DFT results

At the DFT (r2SCAN) level, HfTaSi2 (Immm) (remark: doubtful: it includes the strain energy of another functional's geometry) shows a formation energy of -0.34 eV per atom.
At the DFT (PBEsol) level, Ge2BiSbTe5 (Cm) shows a shortest distance from Te to its first shell of neighbours of 2.734 Å and a longest distance from Te to its first shell of neighbours of 3.251 Å.
At the B3LYP level, KAg2PS4 (I-42m) (+3% biaxial strain in the (100) plane, other dimensions held) shows a computed smallest direct gap of 3.273 eV.
According to AM05, GaAl2N3 (P63mc) has a mean electron effective mass of 0.26 electron masses.